Simulation summary

- alpha-hafnium, -0.5% biaxial strain in the (10-10) plane: HSEsol theoretical bandgap energy 0.00 eV; vs experimental value: unstrained Hf (hcp, P63/mmc): band gap = 0 eV (a metal, no gap)
- BeHg3S4 (I-42m, #121), +1% biaxial strain in the (001) plane, other dimensions held: evGW0@r2SCAN theoretical bandgap energy 1.32 eV
- LaAlPAs (R3m): sX-LDA theoretical bandgap energy 1.53 eV
- CaMg2Ag3 (P4/mmm, #123): DFT (r2SCAN) mean atomic volume 20.3 Å^3/atom
- VSn2S3Se3 (R3, #146), +2.4% biaxial strain in the (0001) plane: r2SCAN+D3(BJ) mean atomic volume 23.6 Å^3/atom
- Ti4CuInC2 (P-6m2, #187): DFT-LDA theoretical bandgap energy 0.00 eV
- TlI (Fm-3m): DFT (r2SCAN) (remark: without LO-TO splitting) highest Γ-point phonon frequency 49 cm⁻¹; vs experimental value: TlI (CsCl type, Pm-3m): zone-centre TO phonon = 53 cm⁻¹ (infrared absorption)
- WRh3 (P6_3/mmc, #194): r2SCAN+rVV10 density of states within about 0.2 eV of the Fermi energy 0.724 states/eV per atom
- tetragonal diplatinum silicide, -1% uniaxial strain along [001]: hybrid DFT (HSE06) (remark: without LO-TO splitting) highest Γ-point phonon frequency 336 cm⁻¹
- Mg2TeSe (P4/nmm, #129), 2 + 2 superlattice: hybrid DFT (HSE06) theoretical bandgap energy 1.63 eV
- Be2Cd2STe3 (P-4m2): MS0 enthalpy of formation -0.46 eV/atom
- Cs3NaMoWO8 (P3m1), +1% biaxial strain in the (0001) plane: DFT (PBEsol) energy relative to the unstrained structure 0.751 meV per atom, average of the two in-plane principal stresses (tension taken as positive) 0.586 GPa
- Al3NP2 (P63mc): HSEsol theoretical direct gap Eg,dir 0.861 eV
- CsCuF5 (Immm, #71): vdW-DF (remark: without LO-TO splitting) highest Γ-point phonon frequency 566 cm⁻¹
- Mg2Si2P3As (C2, #5): DFT (r2SCAN) reciprocal of the direction-averaged inverse hole effective mass 0.344 m_e, G_VRH 36.79 GPa, Young's modulus (Voigt–Reuss–Hill average) 95.11 GPa, νH 0.292, longitudinal sound speed in the polycrystalline material 6.885 km s⁻¹
- Pd3PtIn4 (Pm, #6): DFT (r2SCAN) mean atomic volume 18.3 Å^3/atom
- Mg4Bi2AsPO12 (Amm2, #38): DFT (PBEsol) frequency of the lowest Γ-point optical mode (negative values denote imaginary frequencies) -39.93 cm⁻¹, one-third of the trace of the high-frequency dielectric tensor 3.643, n_avg (long-wavelength limit, mean over directions) 1.909
- Hf3ZrV2N6 (P-6m2, #187): SCAN density of states within about 0.4 eV of the Fermi energy 0.473 states/eV per atom
- Y2Mn2CoCuGe4 (C222): MACE-MPA-0 (machine-learned potential) G_VRH 51.54 GPa, Young's modulus (Voigt–Reuss–Hill average) 131.4 GPa, νH 0.275, longitudinal sound speed in the polycrystalline material 4.933 km s⁻¹, polycrystalline shear wave velocity 2.748 km s⁻¹, θD^el 354.0 K
- Cs2CdHgSb2 (P-6m2, #187): PET-MAD-S 1.6 (machine-learned potential) elastic stiffness coefficient c44 10.34 GPa, νH 0.221, longitudinal sound speed in the polycrystalline material 2.726 km s⁻¹, polycrystalline shear wave velocity 1.631 km s⁻¹, θD^el 155.9 K
- TiCoIrAl (Pmmm): DFT (PBEsol) enthalpy of formation -0.72 eV/atom
- BaCdOSe (P6_3mc, #186), +1.5% biaxial strain in the (0001) plane: DFT (PBEsol) theoretical direct gap Eg,dir 1.512 eV
- Cu5Bi (C2/m, #12): WC (remark: doubtful: it includes the strain energy of another functional's geometry) enthalpy of formation 0.19 eV/atom
- BaCdF4 (Cmcm, #63): DFT (r2SCAN) theoretical bandgap energy 4.50 eV